DFT results

r²SCAN on HSE06 geometries gives the Te(O) defect in monoclinic HfO2 (charge -1, spin 1/2, on the O site with 3 Hf at a mean 2.08 Å, about C1 symmetry, nucleus: O with 4 Hf at 2.13 to 2.21 Å, 2.13 Å from the atom with the most spin) a quadrupole coupling eQVzz/h of ¹⁷O of -1.08 MHz and a net spin on the atom (in its Voronoi cell) of 0.041 electrons.
r²SCAN on HSE06 geometries gives the Ga(Zr) defect in monoclinic ZrO2 (P2_1/c) (charge 0, spin 1/2, about C1 symmetry, nucleus: O with 3 Zr at 2.05 to 2.20 Å, 2.73 Å from the atom with the most spin) (remark: a lower, rearranged state exists; the sign means little, as η is near 1) a quadrupole coupling eQVzz/h of ¹⁷O of -1.34 MHz.
PBEsol on HSE06 geometries gives the Zn(Al)-Zn(Al) complex in α-Al2O3 (charge -1, spin 1/2, about C1 symmetry, nucleus: O with 3 Al at 1.82 to 1.95 Å and 1 Zn at 2.15 Å, 2.78 Å from the atom with the most spin) (remark: HSE06, which gave the structure, may spread the hole too far; the sign means little, as η is near 1) a quadrupole coupling eQVzz/h of ¹⁷O of 1.66 MHz.